Compound; Space group; Theory; Volume [Å³/atom]
LiNbPt2; P4/mmm; BEEF-vdW; 14.9
RhNi7; Fm-3m; DFT-r2SCAN; 11.1